## Li2GeOSe2 (Cmc21), (510) surface
r²SCAN results
surface energy: 0.13 J/m2

## RbHf4N5 (P6_3mc)
r²SCAN results
bulk modulus: 177 GPa

## Cd15Be4InS20 (P1), (1-11) surface
r²SCAN results
surface energy: 0.55 J/m2

## TaCr2 (Fd-3m)
r²SCAN results
density: 11.55 g/cm³
energy above competing phases: 58 meV/atom
cohesive energy: 4.89 eV/atom
states at Fermi level: 0.81 per eV per atom
experiment: TaCr2 (phase not stated): density 11.23 g/cm³ (X-ray density)

## Sr2CaO3 (Fddd)
r²SCAN results
volume: 16.0 Å³/atom

## Mg15Zn4O19 (C2/m)
HSE06 results
calculated least direct gap: 5.47 eV
density: 4.33 g/cm³
energy above competing phases: 24 meV/atom

## ScClF2 (Pmmn), (001) surface
r2SCAN+rVV10 results
semilocal ionisation energy: 8.74 eV
semilocal electron affinity: 4.06 eV

## Sr2Ti2As2OF2 (I4/mmm)
r²SCAN results
volume: 17.8 Å³/atom